DFT results

Formula; Space group; Functional; Binding energy of a hydrogen-like donor [meV]; Orbital radius of a hydrogen-like donor [Å]; Static permittivity that screens a point charge
rubidium gold antimonide Rb2AuSb; Cmcm, No. 63; r2SCAN+rVV10; 63.1; 11.2; 10.6